Simulation summary

compound & case & method & remark & result \\
\hline
amorphous InGaZnO4 & O atom (of a hydroxyl; neighbours Ga at 1.93 Å (which has 4 O), Ga at 1.95 Å (5 O); H at 0.978 Å; 0.98 Å from the defect) at interstitial H (charge +1; as a hydroxyl; nearest metals Ga at 2.4 Å, Ga at 2.5 Å, Zn at 2.7 Å, Ga at 3.0 Å and Ga at 3.1 Å), 1 eV broadening, energy scale calibrated to ZnO's measured peak & LAK with a full core hole on r²SCAN geometries & not checked against measurements; a learned potential made the glass & X-ray absorption cross-section σ at O K-edge peak 1 of 2 1.76 Mb; O K-edge XANES peak height (absolute cross section, 2nd of 2 peaks) 1.29 Mb \\
a-SiO$_{2}$ with F coverage of 4.1 nm⁻² & C atom (in CH3AlCl; bonded to 3 H and Al) of reacted AlMe2Cl (split into CH3AlCl (on O) and CH3 (on Si)), areal coverage of 0.69 per square nanometer & r²SCAN ΔSCF on r²SCAN+rVV10 geometries & its lab check passed, but had no case like this; one small patch, and a learned potential made the glass; the surface is metastable, as it has a lower form; other products may be lower & C 1s BE (vs. E$_{vac}$ of the adsorbate-free surface, one-point calibration to experiment) 289.37 eV \\